DFT results

Calculations on the reaction cyclo[CCH(O)CHCHCH]* → cyclo[CCHCHCHCH]* + O* on Cu(111) with rev-vdW-DF2 yield an O-C bond length in the transition state (breaking bond) of 2.00 angstrom, a rigid-slab imaginary frequency at the first-order saddle point, given as a positive number of 338 cm⁻¹, a net adsorbate charge at the transition state from Bader analysis of -1.17 e and a ΔE_ZPE‡ for the forward reaction of -0.06 eV.